W₂HfO₈ (P2) by r2SCAN -> magnetization M 0.00 μB/atom
WNaO₃ (Pm-3m) by r2SCAN -> crystallographic density Dx 7.27 g/cm³, energy relative to the most stable decomposition products 4 meV atom⁻¹, cohesive energy Ec 5.80 eV per atom, total DOS at the Fermi energy 0.19 per eV per atom
Sc4Zr2Tc3Al3 (P-3m1), (01-14) surface by r2SCAN -> surface energy per unit area 1.82 J m⁻²
delta-WC by Ziman's formula (on r²SCAN's electron-phonon coupling, with PBEsol's spin-orbit correction) -> (1/ρ)(dρ/dT) of the phonon-limited resistivity at 300 K in r2SCAN with any SOC correction 0.529 % per K
BC₂P (110) surface (Pna2₁) by r2SCAN (remark: may be polar) -> surface energy per unit area 2.44 J m⁻²
Te₃S (P3₁21), temperature: 300, bands: hse06, carriers: electrons, doping: 19 by AMSET without the carriers' screening of phonons (r²SCAN's bands fitted to HSE06's, with spin-orbit coupling) -> thermoelectric power from AMSET for 10¹⁹ electrons/cm³ at 300 K -305 μV K⁻¹, n-type PF_max at 300 K calculated with AMSET 17.8 μW/(cm K²), n-type PF_max at 300 K (AMSET, best axis) 19.3 μW/(cm K²), ratio of the maximum n-type power factor along the best axis to the worst-axis power factor at the same carrier concentration (AMSET, 300 K) 1.1, maximum n-type thermoelectric figure of merit at 300 K for an assumed κL 0.38
Tb3Au5Zn6 (Immm) by r2SCAN -> electrical resistivity at 300 K 34.9 μΩ·cm
SnHfO₃ (R3m) by r2SCAN -> crystallographic density Dx 7.97 g/cm³, energy relative to the most stable decomposition products 144 meV atom⁻¹, cohesive energy Ec 6.33 eV per atom
CsZn2Bi2 (I4/mmm), spin-orbit: if heavy by the Boltzmann equation for a metal (on r²SCAN's electron-phonon coupling, with PBEsol's spin-orbit correction) -> intrinsic (phonon-limited) resistivity ρe-ph at T = 300 K (r²SCAN plus SOC correction, if any) 39.78 μΩ·cm, phonon contribution to the resistivity at T = 300 K along the best-conducting axis 26.73 μΩ·cm, ρ_max/ρ_min over crystal directions 63.55, conduction-electron mean free path at 300 K calculated with r2SCAN plus any correction for spin-orbit interaction 7.8 nm, r2SCAN Drude scattering time τ of electrons at 300 K, including any SOC correction 11.2 fs, electrical resistivity of a square nanowire 8 nm wide at 300 K (r2SCAN, with any SOC correction) 37.3 μΩ·cm
purple plague (Al₂Au), (110) facet by r2SCAN -> WF 4.63 eV
CaPtHf2O6 (Cmmm) by HSE06 -> calculated minimum direct band gap 2.89 eV
InHgAgS₃ (C222₁) by r²SCAN+rVV10 -> atomic volume 24.2 Å3/atom
GaInAg₂Te₂Se₂ (011) surface (C2) by r2SCAN -> surface energy per unit area 0.27 J m⁻²
Ti₃Lu₄O₁₂ (P-1) by r2SCAN -> magnetization M 0.00 μB/atom
tetragonal SiS₂ by HSE06+D3 -> calculated minimum direct band gap 3.94 eV, crystallographic density Dx 2.45 g/cm³ [measured: SiS2 (Ibam): density = 2020 kg/m³ (298 K)]
Sn₄In (21-30) surface (P6/mmm) by r2SCAN -> surface energy per unit area 0.43 J m⁻²